DFT results

La5B2N6 (C2/m), (311) slab
functional: r2SCAN meta-GGA
surface energy γ: 1.0 J/m²